Computed values

We ran r2SCAN+rVV10 on rev-vdW-DF2 geometries on an ordered monolayer of the carboxylic acid C3H6O2 (R-COOH → RCOO* + ½ H2, R = ethyl) on clean Cu(100) single-crystal surface (remark: this kind of calculation missed its lab check) and found that its packing density with the lowest energy per molecule among 3.94, 4.51 and 5.26 is 5.26 molecules/nm².

When an ordered monolayer of the carboxylic acid C7H6O2 (R-COOH → RCOO* + H*, R = phenyl, H* on a surface anion) on bare monoclinic HfO2(-111) is calculated with rev-vdW-DF2 (remark: this kind of calculation missed its lab check), the most favorable packing density by energy per molecule (2.29 or 4.58) is 2.29 molecules/nm².